Within LAK on r²SCAN geometries, an O atom (bonded to 1 In and 2 Ga; 3.65 Å from the defect) at interstitial H (charge +1; as a hydroxyl; nearest metals In at 2.6 Å, In at 2.7 Å, Ga at 2.8 Å, In at 2.8 Å and Ga at 2.9 Å) in amorphous indium gallium oxide with an atomic In:Ga ratio of 1:1 (remark: such values missed their lab check; a learned potential made the glass) is found to have a C_Q(¹⁷O) of 3.49 MHz.
Within RPBE//r²SCAN+rVV10, the reaction C3H9Si* + H2O → C3H10Si + OH* at a full inhibitor layer of (dimethylamino)trimethylsilane (bound by SiMe3(NMe2) → SiC3H9* + C2H6N*; 1.3 per nm²) on bare C54-TiSi2(001) (1.57 nm² cell) (remark: r2SCAN+rVV10 missed its lab check on layers' densities and losses; the slab has a lower form) is found to have an activation barrier from the adsorbed state of 0.46 eV, a saddle-point energy relative to the isolated reactants of 0.38 eV, a ΔEr for forming the adsorbed products from the non-interacting reactants of -1.14 eV, a reaction energy between isolated reactants and isolated products of -1.32 eV and a ΔE_des (gaseous product) of -0.18 eV.